Computed values

Task: estimate the r2SCAN on HSE06 geometries result for the (Si_B + Va_N) complex in zinc-blende boron nitride (charge 0, spin 1, about C3v symmetry, nucleus: N with 3 B at 1.55 to 1.57 Å and 1 Si at 1.85 Å, 1.85 Å from the atom with the most spin, mean of 3 alike).
Answer: ¹⁴N nuclear quadrupole coupling constant -1.04 MHz and site spin magnetisation (Voronoi-cell integration) 0.036 electrons